DFT results

Formula; Space group; Case; Theory; Remark; Result
α-quartz silica; -; phosphorus–phosphorus defect pair (P_Si–P_Si), spin state with total moment 1 μB for defect charge -1 and 0 μB for defect charge -2, metastable form of the defect at charge -1; r²SCAN; "one charge is never the lowest (negative U); this method missed its lab check"; "(2−/−) level relative to the valence band maximum 4.83 eV; (2−/−) level's depth below the conduction band minimum 1.78 eV"
β-silicon carbide; -; interstitial cobalt (Co_i), q = -1, n_def = 1 × 10²⁰ cm⁻³, no scattering by free carriers; HSE06 (partly with r²SCAN force constants) + T-matrix and Boltzmann transport; "the same calculation in r2SCAN missed its lab check on dopants that give free carriers; the defect's scattering is probably a little low; may not be converged in the phonon mesh"; "κ_L (300 K, boundary MFP 20 nm) 31.6 W/(m K); κ_L (300 K, boundary MFP 100 nm) 70.7 W/(m K); κ_L (300 K, boundary MFP 1000 nm) 118 W/(m K)"
a free-standing (-111) film of 6 cation layers cut from monoclinic (P21/c) HfO2; -; with 2 H2O taken up on each face, doped with 2 Y for Hf and 1 O vacancy per 44 Å² cell, dopants in the second cation layer; LDA on r²SCAN+rVV10 geometries; the same calculation in r2SCAN+rVV10 missed its lab check; segregation energy ΔE_seg (zero for Y at the film centre, negative = more stable) -0.206 eV per Y
a-In–Ga–Zn–O with cation ratio In:Ga:Zn = 1:4:1; -; "Ga atom (neighbours O at 1.89, 1.93, 2.02 and 2.06 Å; H at 1.60 Å; nearest metal In at 3.05 Å; 1.6 Å from the defect) at an O vacancy holding one H (charge +1; as H on metal; the missing O was bonded to 2 Ga; nearest metals Ga at 1.8 Å, Ga at 2.4 Å, Zn at 2.7 Å, Ga at 2.9 Å and Zn at 3.0 Å)"; LAK ΔSCF on r²SCAN geometries; "not checked against measurements; a learned potential made the glass; without the cell's charged background, about 0.2 eV higher per unit of positive charge"; ΔBE(Ga 2p) relative to the Ga mean in the defect-free film 0.01 eV
isolated slab with 8 metal-atom layers built from bulk ferroelectric Pca21 ZrO2 in the (101) orientation; -; polar axis [001], NH occupying surface O sites at a coverage of 1 per 37 Å² on each face; r²SCAN+rVV10; "not checked against measurements; it may have no barrier to the lower form; only metastable"; "relaxation of the metal-layer spacing d_3,4 compared with the bulk crystal (first layer on the positive side of the polarization) -3.6 %; relaxation of the metal-layer spacing d_4,5 compared with the bulk crystal (first layer on the positive side of the polarization) 1.7 %; relaxation of the metal-layer spacing d_5,6 compared with the bulk crystal (first layer on the positive side of the polarization) 1.3 %; relaxation of the metal-layer spacing d_6,7 compared with the bulk crystal (first layer on the positive side of the polarization) 4.7 %"
ferroelectric Pca2_1 Hf0.5Zr0.5O2(001) film sandwiched between W(110) electrodes under short-circuit conditions; -; 8 cation planes thick, ordered alloy, bcc W strained to fit the film, abrupt single-domain model, polarization counted from cubic fluorite, with 1/6 O removed for each outermost cation at its top interface, polarized away from the top interface; TASK on r²SCAN+rVV10 geometries; not checked against measurements; normal component of the electric field within the film (negative if directed against the polarisation) 3.3 MV/cm
In2O3 in the amorphous phase; -; O atom (bonded to 4 In at 2.12 to 2.25 Å), defect-free quenched configuration #6; r²SCAN; "such values missed their lab check; a learned potential made the glass"; "electric quadrupole coupling constant C_Q of the O-17 nucleus -2.28 MHz; asymmetry parameter η of the electric field gradient tensor 0.33"
otherwise clean Ge(001)-2×1 with in-plane strain ε∥ = +1.5%; -; "reaction SiH3* → SiH2* + H* (decomposition of an adsorbed fragment; the group's H moves to a surface Ge atom that is three or more bonds from its site, and its Si atom bonds to a surface Ge atom that is two bonds from its site) at the two atoms of one dimer (Ge-SiH3 and Ge-H), surface supercell of 2.64 nm²"; r²SCAN+rVV10; "this method missed its lab check on barriers; a lower path may exist; other bonds change too; the products lie above the transition state; the saddle covers only part of the step"; E_act 1.41 eV
titanium disilicide (TiSi2); No. 70; off-center S on Ti's site, a < b < c; RPBE + defect scattering theory; "not checked against measurements; only metastable, as the same atoms are lower as a pair"; direction-averaged residual resistivity per atomic percent in the dilute limit 26.9 μΩ cm per at.%
Ta4N3; No. 139; migration of the lithium interstitial, vacancy-ordered B1 superstructure; PBEsol on r²SCAN geometries; not checked against measurements; "in-plane migration barrier, (001) plane 1.88 eV; migration barrier in all three dimensions 2.69 eV; formation energy of the highest transition state for Li migration, referenced to bulk Li 5.58 eV"
clean (110) surface of molybdenum; -; "C atom (bonded to H and 2 C, and to Mo of the surface; C-C 1.47 Å, C-surface Mo 2.25 Å; one of 2 alike) of intact adsorbed (benzene)(1,3-cyclohexadiene)ruthenium, areal coverage of 0.89 per square nanometer"; RPBE ΔSCF on r²SCAN+rVV10 geometries; "not checked against measurements; partly dissociated, with a bond stretched by over 18%"; core-level C 1s binding-energy shift (relative to C bonded to H, 2 C and Ru in gaseous Ru(C6H6)(chd), a mean over 6 such atoms, after adding the adsorbate-free surface's work function) -1.98 eV
excess argon atom in a-Ta4N5; -; in one cell, at the most stable site, with nearby atoms N 2.53, N 2.57, Ta 2.58, N 2.69, N 2.70, N 2.77, N 2.86, Ta 3.00, Ta 3.05, Ta 3.12 Å away, without zero-point energy; RPBE on rescaled r²SCAN geometries; "not checked against measurements; a learned potential made the glass"; solution energy at the most stable site per atom, from Ar gas 3.82 eV
Ge vacancy with added 4 H near the interface of pseudomorphic Si0.5Ge0.5 on Si(001); -; 3.5 angstroms inside the Si0.5Ge0.5 from interface 1; r²SCAN; "one site in one model; this method missed its lab check"; "Ge–H separation at charge state 0 1.513 Å; harmonic wavenumber of the Ge-H stretching vibration for charge state 0 2189 cm-1; fundamental Ge-H stretch frequency (anharmonic), charge state 0 2113 cm-1; harmonic ω(Ge-D) at charge state 0 1559 cm-1; anharmonic Ge-D LVM wavenumber, q = 0 1520 cm-1"
wurtzite gallium nitride; No. 186; boron–calcium defect pair (B_Ga–Ca_Ga), charge state -1, Cs symmetry; HSE06 at r²SCAN's lattice; the structure may be metastable in r2SCAN; shortest B–N bond length at the defect 1.457 Å
adlayer of EtCp on Al-terminated NiAl(100); -; A = 1.49 nm²; RPBE//rev-vdW-DF2; not checked against measurements; mean formation energy per adsorbate at 4.7 per nm², against CH4(g) and H2(g) 8.61 eV
interstitial F near the interface of amorphous Al2O3 on amorphous InGaZn4O7; -; 3.7 Å into the amorphous Al2O3 from interface 1, bonded to 1 Al at charge +1, bonded to 2 Al at charge -1; HSE; "one site in one model; shallow levels aren't counted; includes a wider rearrangement of the stack; the defect moves or rebonds away from this site; its depth differs with its charge"; "equilibrium charge state for E_F = E_VBM of a-InGaZn4O7 1 e; equilibrium defect charge in the n-type limit, E_F = E_C of amorphous InGaZn4O7 -1 e"
V segregated to the coincidence interface between Cu(111) and Ru(0001); -; area per solute 0.72 nm², surface cell ratio 13:12, relative rotation 16.1°, residual Ru strain -2.7% / -2.7%; r²SCAN; "not checked against measurements; an idealized interface, with no sites tried inside the Ru"; E_seg,min (from a bulk Cu substitutional site, negative if bound) -0.94 eV
indium phosphide (InP); No. 216; Ga on In's site at the P core of the 90° Shockley partial, Burgers vector 1/6⟨112⟩, line along ⟨110⟩, glide plane (111), core structure: glide set, with the double-period reconstruction, one defect per 16.7 Å of line; dielectric-dependent r²SCAN hybrid on r²SCAN geometries; the same calculation in r2SCAN missed its lab check in Si; segregation energy to the dislocation for charge state 0, sign chosen so that positive means attraction 0.19 eV
fluorine substituting for oxygen in amorphous indium gallium zinc oxide (In:Ga:Zn = 3:1:2); -; -; DD-PBE0; "a learned potential made the glass; not checked against measurements; the sites that gave a value needn't be typical; some of the neutral vacancies are shallow in r2SCAN, and may ionise in a larger cell"; standard deviation over sites of the Fermi level, counted upwards from the conduction band minimum, at which the ion takes two electrons and parts into a neutral O vacancy and a distant ion (charge +1) 0.30 eV
Ta2N; P-31m; Mg migration by the vacancy mechanism, on Ta's site, paired with a vacancy of Ta, rich limits set by the pure elements or spontaneous vacancies, ignoring other compounds; PBEsol on r²SCAN geometries; "the same calculation in r2SCAN missed its lab check; diffusion in real samples may be far faster"; "diffusion activation energy at the equilibrium vacancy concentration under Ta-rich conditions 6.58 eV; diffusion activation energy at the equilibrium vacancy concentration under N-rich conditions 5.00 eV"
hafnon (hafnium silicate); -; boron–fluorine defect pair (B_Si–F_O), charge -1, spin 1/2, about Cs symmetry, nucleus: Hf with 7 O at 2.09 to 2.32 Å and 1 F at 2.18 Å, 3.39 Å from the atom with the most spin; HSE; this charge is never the stable one; "spin density integrated over the atom's Voronoi cell 0.022 electrons; local s-channel spin population (PAW-sphere projection) 0.001 electrons; p-projected spin magnetization within the atom's PAW sphere 0.001 electrons; d-orbital spin population in the atom's PAW sphere 0.021 electrons"
F on O's site in amorphous InGaZnO4 of low density (4.75 g/cm³); -; at an O site originally bonded to Ga at 1.82 Å, In at 2.06 Å, In at 2.11 Å; HSE; "a learned potential made the glass; not checked against measurements; one site in one model"; Fermi level, counted upwards from the conduction band minimum, at which the ion takes two electrons and parts into a neutral O vacancy and a distant ion (charge +1) 0.22 eV
cubic gallium phosphide; -; zinc–zinc defect pair (Zn_Ga–Zn_Ga), charge -1, spin 1/2, about C2v symmetry, nucleus: P with 4 Ga at 2.35 to 2.37 Å, 3.84 Å from the atom with the most spin, mean of 4 alike; HSE; "probably depends on the cell's size; the isotropic part lacks core polarization"; "smallest-magnitude principal value of the ³¹P hyperfine tensor -3.00 MHz; ³¹P principal hyperfine coupling constant (intermediate in magnitude) -3.31 MHz; ³¹P A-tensor principal component of greatest magnitude 21.5 MHz"
ferroelectric Pca2_1 ZrO2(001) film sandwiched between Pt(110) electrodes under short-circuit conditions; -; 8 cation planes thick, fcc Pt strained to fit the film, abrupt single-domain model, polarization counted from cubic fluorite, polarized from bottom to top, with one O moved from the film's outermost layer into the electrode at the top interface, one per 80 Å², neutral cell; RPBE on r²SCAN+rVV10 geometries; "the same calculation in r2SCAN+rVV10 missed its lab check; the electrode is strained by up to 5.3%; an electrode reconstructed; the defect may be spread over several sites; includes a change in the film far from the defect"; energy change on moving that oxygen atom into the electrode 3.15 eV